First-principles data

Q: What does r2SCAN+rVV10 give for a short-circuited TiN(111)/Al<sub>0.67</sub>Sc<sub>0.33</sub>N(0001)/TiN(111) capacitor with a wurtzite film and Ti-terminated electrodes (8 cation planes thick, ordered alloy with zigzag chains of the rarer cation, rock-salt TiN strained to fit the film, abrupt single-domain model, with W in place of the metal of the electrode's first plane at its top interface, polarized toward the top interface, planes counted from the interface that the polarization points away from) (remark: not checked against measurements; the electrode is strained by up to 5.6%; an electrode reconstructed)?
A: The out-of-plane polar cation-anion offset in cation plane 1 is 0.63 Å, the out-of-plane polar cation-anion offset in cation plane 2 is 0.52 Å, the out-of-plane polar cation-anion offset in cation plane 3 is 0.52 Å, the out-of-plane polar cation-anion offset in cation plane 4 is 0.53 Å, the out-of-plane polar cation-anion offset in cation plane 5 is 0.53 Å and the out-of-plane polar cation-anion offset in cation plane 6 is 0.53 Å.

Q: What does r2SCAN+rVV10 give for t-BaTiO<sub>3</sub>(001) (space group P4mm) between VN(001) electrodes in short circuit (16 cation planes thick, ending in TiO2 below and BaO above, rock-salt VN strained to fit the film, abrupt single-domain model, polarized toward the top interface, planes counted from the interface that the polarization points away from) (remark: not checked against measurements)?
A: The out-of-plane polar cation-anion offset in cation plane 1 is 0.17 Å, the out-of-plane polar cation-anion offset in cation plane 2 is 0.13 Å, the out-of-plane polar cation-anion offset in cation plane 3 is 0.15 Å, the out-of-plane polar cation-anion offset in cation plane 4 is 0.14 Å, the out-of-plane polar cation-anion offset in cation plane 5 is 0.15 Å and the out-of-plane polar cation-anion offset in cation plane 6 is 0.13 Å.

Q: What does r2SCAN+rVV10 give for a shorted capacitor of wurtzite AlN (0001) between W(110) electrodes (8 cation planes thick, bcc W strained to fit the film, abrupt single-domain model, polarized from bottom to top, with one N vacancy in the layer of cation plane 6 from the bottom, one per 42 Å², neutral cell, planes counted from the interface that the polarization points away from) (remark: not checked against measurements)?
A: The out-of-plane polar cation-anion offset in cation plane 1 is 0.56 Å, the out-of-plane polar cation-anion offset in cation plane 2 is 0.56 Å, the out-of-plane polar cation-anion offset in cation plane 3 is 0.56 Å, the out-of-plane polar cation-anion offset in cation plane 4 is 0.56 Å, the out-of-plane polar cation-anion offset in cation plane 5 is 0.56 Å and the out-of-plane polar cation-anion offset in cation plane 7 is 0.67 Å.

Task: estimate the r2SCAN+rVV10 result for a shorted capacitor of wurtzite Al0.67Sc0.33N (0001) between Mo(110) electrodes (8 cation planes thick, ordered alloy with zigzag chains of the rarer cation, at -1% biaxial strain, bcc Mo strained to fit the film, abrupt single-domain model, planes counted from the interface that the polarization points away from) (remark: not checked against measurements; the electrode is strained by up to 5.3%).
Answer: out-of-plane polar cation-anion offset in cation plane 1 0.55 Å, out-of-plane polar cation-anion offset in cation plane 2 0.52 Å, out-of-plane polar cation-anion offset in cation plane 3 0.53 Å, out-of-plane polar cation-anion offset in cation plane 4 0.53 Å, out-of-plane polar cation-anion offset in cation plane 5 0.52 Å and out-of-plane polar cation-anion offset in cation plane 6 0.52 Å

Task: estimate the r2SCAN+rVV10 result for a wurtzite Al<sub>0.67</sub>Sc<sub>0.33</sub>N(0001) film sandwiched between two Pd(110) electrodes under short-circuit boundary conditions (8 cation planes thick, ordered alloy with zigzag chains of the rarer cation, fcc Pd strained to fit the film, abrupt single-domain model, planes counted from the interface that the polarization points away from) (remark: not checked against measurements; the electrode is strained by up to 5.6%; an electrode reconstructed).
Answer: out-of-plane polar cation-anion offset in cation plane 1 0.39 Å, out-of-plane polar cation-anion offset in cation plane 2 0.47 Å, out-of-plane polar cation-anion offset in cation plane 3 0.47 Å, out-of-plane polar cation-anion offset in cation plane 4 0.47 Å, out-of-plane polar cation-anion offset in cation plane 5 0.47 Å and out-of-plane polar cation-anion offset in cation plane 6 0.47 Å